Calculated properties

With DFT (r2SCAN), we obtain for Al at the Σ5 (310)[001] symmetric tilt grain boundary of Rh (fcc) (sitting substitutionally on Rh positions, solute excess counted as 1.09 solute atoms per nm²) a closest Al-Rh approach of 2.41 Å, a net atomic charge of the Al solute from Bader analysis of 2.11 e and an extra boundary-normal displacement of the grains compared with the clean boundary (positive = expansion) of -0.02 Å.